Formula, Space group, System, Method, Elastic strain energy [meV atom⁻¹], Mean in-plane normal stress in the tension-positive convention [GPa]
InK2RbCl4, P2/m, -1.5% isotropic strain within the (001) plane, LDA, 1.016, -0.369
TaZr2SiC4, P3m1, -1.5% isotropic strain within the (11-20) plane, MACE-MPA-0 (machine-learned potential), 3.636, -2.424